Simulation summary

| Compound | Symmetry | System | Method | Remark | Result |
|---|---|---|---|---|---|
| K2ScSbS4 | P2/m | - | HISS | - | calculated energy band gap 2.34 eV |
| LuAlTa₂O₈ | Imm2 | - | DFT-PBEsol | - | bulk modulus B 209 GPa |
| Pt₂CuAl | Pmmm | - | DFT-PBEsol | - | intrinsic resistivity at 300 K 4.5 uOhm cm |
| PbCd₄Se₅ | Imm2 | - | LMBJ | - | calculated min. direct gap 2.344 eV |
| Zr₂S | P6₃/mmc | - | DFT-r2SCAN | - | average DOS within approximately ±0.2 eV of the Fermi level 0.386 states/eV per atom; directionally averaged bare plasma frequency 2.735 eV; unscreened plasma energy in the basal plane 2.550 eV; unscreened plasma frequency along c 3.071 eV; product of resistivity and electron mean free path, averaged over directions 26.83 10⁻¹⁶ Ω m²; basal-plane resistivity scaling figure of merit (ρ0λ) 29.34 10⁻¹⁶ Ω m² |
| Ca2ScSe3 | Immm | on the lattice of Ca2LaSe3 | DFT-HSE06 | - | calculated energy band gap 0.00 eV |
| Ta3NbW2Mo2 | I4mm | - | MACE-MPA-0 (machine-learned potential) | - | S-wave velocity of the polycrystalline material 2.405 km/s; Debye temperature (elastic) 313.6 K |
| beta″-MgAl₃ | - | - | PBEsol+SOC | - | average DOS within approximately ±0.2 eV of the Fermi level 0.343 states/eV per atom |
| VIrO4 | Cmmm | - | revTPSS | - | net magnetization 0.12 μB per atom |
| BeZnTe₂ | I4̄2d | - | DFT (LDA) | - | calculated min. direct gap 2.068 eV |
| BeZn₃S₄ | P3m1 | - | DFT-r2SCAN | - | harmonic mean of the directional hole effective masses 0.533 m_e |
| ZrSi₃C₄ | P4̄m2 | - | DFT-HSE06 | - | calculated energy band gap 1.34 eV |
| NiAs-type NbS | P6₃/mmc | -3% biaxial strain parallel to (101̄0) | DFT-PBEsol | - | average DOS within approximately ±0.2 eV of the Fermi level 0.578 states/eV per atom; ⟨vF⟩ 5.658 10⁵ m/s; E_strained − E_unstrained 26.91 meV atom⁻¹; mean biaxial stress (tension positive) -10.25 GPa |
| K₂Na₂SeTe | P4mm | - | DFT-PBEsol | doubtful | harmonic mean of the directional hole effective masses 0.724 m_e |
| RbKPtH₂ | R3m | - | HISS | - | calculated min. direct gap 3.343 eV |
| CsAlTe2 | I4/mcm | - | DFT (LDA) | - | E_f -0.81 eV/atom |